formula, space group, case, method, remark, result
reaction H2O2 + SiF(OH)(OSiH3)2 → SiF(OH)(OOH)(OSiH3) + SiH3(OH) in aqueous solution, -, "undissociated molecules at 1 mol/L in pure water, no explicit solvent", r2SCAN-D4/SMD//B3LYP-D4, checked against only a few measurements, free-energy change ΔG from reactants to products at 25 °C 30.9 kJ mol⁻¹
a-In-Ga-O (cation ratio In:Ga = 2:1), -, "In atom (bonded to 6 O; 2.54 Å from the defect) at interstitial H (charge +1; as a hydroxyl; nearest metals In at 2.5 Å, In at 2.5 Å, In at 2.6 Å, In at 2.9 Å and Ga at 3.0 Å)", r²SCAN, "such values missed their lab check, which had only other elements; a learned potential made the glass", C_Q (e²qQ/h) of ¹¹⁵In -159 MHz; asymmetry parameter η of the electric field gradient tensor 0.62
"process e⁻ + SeH(NiPr2) → SeH + NiPr2⁻ (dissociative attachment, gas phase)", -, -, r2SCAN-D4//ωB97X-D3(BJ), not checked against measurements, thermochemical reaction threshold ΔE(0 K) 1.06 eV
amorphous In-Ga-Zn-O (In:Ga:Zn = 5:1:3), -, "O atom (bonded to 2 In and 1 Zn; 2.90 Å from the defect) at an O vacancy holding one H (charge -1; as H on metal; the missing O was bonded to 4 In; nearest metals In at 1.7 Å, In at 1.8 Å, In at 2.2 Å, In at 2.4 Å and Zn at 3.2 Å)", HSE06 on r2SCAN geometries, "such values missed their lab check; a learned potential made the glass; it may ionize in a larger cell; metals trap two of the electrons, and in HSE06 such forms are almost never as stable as charge +1; the sign means little, as η is near 1", ¹⁷O quadrupole coupling C_Q (eQV_zz/h) 4.66 MHz
trigonal YOF, -, P at the Y position (P(Y)), DD-RSH-CAM, -, "nearest-neighbour distance dNN of P (neighbour: O), charge -2 1.70 Å; Δr(P) from the lattice site, q = -2 1.01 Å"
gaseous LaBr3, -, name: lanthanum tribromide, binary-encounter-Bethe (BEB) theory on G0W0 levels//ωB97X-D3(BJ), not checked against measurements, total electron-impact ionization cross section Q_ion(12 eV) 1.34 Å²; total electron-impact ionization cross section Q_ion(15 eV) 5.11 Å²; total electron-impact ionization cross section Q_ion(20 eV) 9.82 Å²; total electron-impact ionization cross section Q_ion(30 eV) 15.1 Å²; total electron-impact ionization cross section Q_ion(50 eV) 18.5 Å²; total electron-impact ionization cross section Q_ion(70 eV) 18.5 Å²
0.25 ML O(hcp)/Ru(0001)-(2×2), -, "C atom (in C8H13Pt; bonded to H, 2 C and Pt; one of 4 alike) of the adsorbed product of the step Pt(MeCp)Me3 → Pt(MeCp)Me2* + Me*, coverage 0.99 per nm²", RPBE ΔSCF on r2SCAN+rVV10 geometries, not checked against measurements; the product may have lower forms, "core-level C 1s binding-energy shift (relative to C bonded to H, 2 C and Pt in gaseous Pt(MeCp)Me3, C-C 1.43 Å, C-Pt 2.33 Å, after adding the adsorbate-free surface's work function) -0.48 eV"
the product complex of the gas-phase abstraction CoH(PF3)4 + OH → Co(PF3)4 + H2O, -, doublet, ωB97X-D3(BJ), -, r(Co–H) of the scissile bond 3.20 Å; Mayer bond order of the reaction's scissile Co–H bond 0.00; O-H bond distance (bond that forms during the reaction) 0.97 Å; Mayer bond index of the O-H bond that the reaction creates 0.97
diamond cubic Si, Fd-3m, "Pt on Si's site next to Se on Si's site, in its lowest form at each charge", DD-r2SCAN, -, "lowest of the three principal elastic dipole components, charge +1, Fermi level pinned to the VBM (positive = lattice dilation) -6.7 eV; P2 (principal elastic dipole components ordered P1 ≤ P2 ≤ P3, positive = expansive), q = +1, EF = E_VBM 1.2 eV; maximum principal elastic dipole, charge +1, EF − E_VBM = 0 (positive for expansion) 10.3 eV"
N on Si's site with added H near the interface of SiO2 on Si0.75Ge0.25(001) strained to Si, -, 3.8 Å into the Si0.75Ge0.25 from interface 1, r²SCAN, one site in one model; the passivant doesn't stay bonded at the defect; not checked against measurements, "E_pass (vs. H2 molecules, EF at Si0.75Ge0.25 midgap, exothermic if negative) -0.50 eV"
c-BN, -, "vacancy–Si defect pair (V(B)–Si(B)), charge 0, spin 1, about Cs symmetry, nucleus: B with 4 N at 1.52 to 1.59 Å, 3.06 Å from the atom with the most spin, mean of 2 alike", DD-PBE0 on HSE06 geometries, -, ¹¹B Fermi contact term A_iso -5.85 MHz; ¹¹B anisotropic hyperfine constant b (A∥ = a + 2b) 1.26 MHz; nuclear quadrupole coupling constant of ¹¹B -0.49 MHz; atomic spin population (Voronoi partitioning) -0.001 electrons
"short-circuited Pt/o-Hf0.5Zr0.5O2/Pt heterostructure (polar Pca2_1 phase, all layers (111)-oriented)", -, "6 cation planes thick, ordered alloy, fcc Pt strained to fit the film, abrupt single-domain model, polarization counted from cubic fluorite, with Ta in place of all the outermost cations and 1/2 O added for each outermost cation at its top interface, polarized toward the top interface", PBEsol on r2SCAN+rVV10 geometries, not checked against measurements; an electrode reconstructed; an electrode reconstructed in the reference capacitor, change in electron barrier height at the top interface relative to the stoichiometric interface -0.34 eV